DFT results

With MS2, we obtain for PbZnTe₂ (space group I4/mcm) (remark: doubtful: it includes the strain energy of another functional's geometry) a ΔHf of -0.26 eV/atom. Calculations on cubic PbTiO₃ (space group Pm-3m) with DFT (r2SCAN) yield a ΔHf of -2.56 eV/atom. Measurements on PbTiO3 (macedonite, P4mm) find a formation enthalpy of -1198.7 kJ/mol, or -2.4847 eV/atom (298.15 K). With PET-OMat-S (machine-learned potential), we obtain for Sb6TeSe5 (space group P3m1) (remark: doubtful: it includes the strain energy of another functional's geometry) a ΔHf of -0.17 eV/atom. Calculations on PbCd₃S₄ (space group R3m) with PET-OMAD-S (machine-learned potential) yield a ΔHf of -0.54 eV/atom. With PBE+rVV10L, we obtain for LaRu₃Si₂ (space group P6/mmm) a ΔHf of -0.63 eV/atom. With AM05, we obtain for PtNiSi₂ (space group Pmn2₁) a ΔHf of -0.63 eV/atom. With DFT (PBEsol), we obtain for CoPtNi₂Si₄ (space group Pm) a ΔHf of -0.66 eV/atom. Calculations on HfZr₂GeO₈ (space group Cm) with rSCAN (remark: doubtful: it includes the strain energy of another functional's geometry) yield a ΔHf of -3.26 eV/atom. With revTPSS, we obtain for W2Co3Ag (space group R-3m) (remark: doubtful: it includes the strain energy of another functional's geometry) a ΔHf of 0.43 eV/atom. With DFT (PBE), we obtain for MoC₂ (space group P6₂22) a ΔHf of 1.17 eV/atom. With PET-OMat-S (machine-learned potential), we obtain for Li₄AsCl (space group R-3m) a ΔHf of -1.00 eV/atom. With DFT (PBE), we obtain for InBSF₄ (space group F-43m) a ΔHf of -1.82 eV/atom. With DFT (PBE), we obtain for CoRu₃Si₈ (space group Pmmm) a ΔHf of -0.30 eV/atom. Calculations on BiSbSe₃ (space group C2/m) with PBE+D3(BJ) yield a ΔHf of -0.29 eV/atom. With DFT (r2SCAN), we obtain for WVO₄ (space group Cmmm) (remark: doubtful: it includes the strain energy of another functional's geometry) a ΔHf of -2.40 eV/atom. With SevenNet-l3i5 (machine-learned potential), we obtain for sphalerite ZnTe a ΔHf of -0.49 eV/atom. Measurements on it find a formation enthalpy of -120.5 kJ/mol (zincblende, 298 K). Calculations on CoAgGe₂ (space group Pmn2₁) with PET-OMat-S (machine-learned potential) yield a ΔHf of 0.07 eV/atom. Calculations on CrTeO₃F (space group P2₁/c) with PBE+U yield a ΔHf of -2.12 eV/atom. Calculations on HfMoP (space group P-62m) with MACE-MPA-0 (machine-learned potential) yield a ΔHf of -0.98 eV/atom. With DFT (r2SCAN), we obtain for Ge₂Sb₂Se₅ (space group Cm) a ΔHf of -0.19 eV/atom. Calculations on Mn₃InC (space group Pm-3m) (FM spin arrangement) with AM05 yield a ΔHf of -0.03 eV/atom. Calculations on NiSn₃O₂F₁₀ (space group C2/m) with PBE+U yield a ΔHf of -2.52 eV/atom. Calculations on NbWMo2S8 (space group P-6m2) with rVV10 yield a ΔHf of -0.99 eV/atom. Calculations on CrCuTe₂ (space group P4/mmm) with DFT (PBEsol) yield a ΔHf of 0.09 eV/atom. Calculations on Al3InSb2As2 (space group Pmm2) with PBE+D3 yield a ΔHf of -0.26 eV/atom. With MACE-MPA-0 (machine-learned potential), we obtain for Co₂PAsSe₆ (space group Cm) (remark: doubtful: it includes the strain energy of another functional's geometry) a ΔHf of -0.17 eV/atom. With DFT-LDA, we obtain for AlBN2 (space group P-6m2) a ΔHf of -0.74 eV/atom. With MACE-MPA-0 (machine-learned potential), we obtain for Mg₆S₄SeTe (space group P3m1) a ΔHf of -1.27 eV/atom. Calculations on SnWSe₅ (space group I4mm) with DFT (PBEsol) yield a ΔHf of 0.16 eV/atom. With DFT-LDA, we obtain for La₃YO₆ (space group Cm) a ΔHf of -3.82 eV/atom. Calculations on MgTe₃ (space group P-42₁m) with vdW-DF2 yield a ΔHf of -0.27 eV/atom. With rVV10, we obtain for Zn₃BN₃ (space group P4/mmm) a ΔHf of -0.05 eV/atom.